First-principles data

At the DFT-HSE06 level, a (100)-oriented surface of LaMg$_5$Y$_2$ in I4/mmm, No. 139 (5.3 Å film) shows an electron work function of 3.3 eV.